Simulation summary

1. In2 Mg5 Rh1 (No. 38): SCAN+rVV10 (remark: doubtful: it includes the strain energy of another functional's geometry) ΔE_mix vs. P63/mmc Rh₃In and P63/mmc Mg₃In -117.5 meV/atom